DFT results

With B3LYP, we obtain for α-IrV [Cmmm, #65] (remark: in its own antiferromagnetic order) a net magnetic moment μ of 0.00 μB/atom.

With GGA-PBE, we obtain for Au2Zr [I4/mmm, #139] a net magnetic moment μ of 0.04 μB/atom.

With revPBE+D3, we obtain for barium manganese arsenide (BaMn2As2) [I4/mmm, #139] (remark: in its own antiferromagnetic order) a net magnetic moment μ of 0.00 μB/atom.

With LDA, we obtain for C15 Co2Ta [Fd-3m, #227] a net magnetic moment μ of 0.00 μB/atom.